| Compound | Space group | System | Functional | Remark | Result |
|---|---|---|---|---|---|
| K2NaGaI4 | P2/m | - | DFT-HSE06 | - | theoretical largest E$_g$ near the Fermi energy 3.849 eV; theoretical highest occupied to lowest unoccupied eigenvalue gap 3.849 eV |
| (1 0 0) Au$_5$Cu$_4$Ga$_2$ surface | C2/m | t$_{film}$ = 12.8 Å | GAM | doubtful: it includes the strain energy of another functional's geometry | γ$_{surf}$ 1.04 J/m^2 |
| PtTa$_2$Se$_6$ | - | W at the Ta position (WTa) in a sheet, 1/6 substitution | DFT-HSE06 | - | energy of substitution 2.01 eV |
| Mg$_3$IrZn$_8$ | Cm | neutral Zn-site vacancy (VZn) (site 2 of 4), 36-site supercell | DFT-r2SCAN | - | average outward displacement of the defect's nearest neighbors -0.076 angstrom; maximum host-atom displacement 0.104 angstrom |